With PBEsol, fully quasi-harmonic, we obtain for MoZrC2 (space group P6_3/mmc) an average linear CTE at room temperature from full quasi-harmonic PBEsol calculations of 4.4 10⁻⁶/K.